Q: What does HSE give for a Ni$_\text{Co}$ center in MoRuCoAl$_9$ (R3) (1 of 4 replaced) (remark: doubtful: the cells may be in different spin or electronic states, so their differences needn't come from the stated change)?
A: The energy of substitution is -1.1 eV.

Task: estimate the HSE result for a Rh$_\text{Ge}$ center in Ge$_2$N$_2$O (Cm) (1 of 12 replaced) (remark: doubtful: it includes the strain energy of another functional's geometry).
Answer: energy of substitution 4.6 eV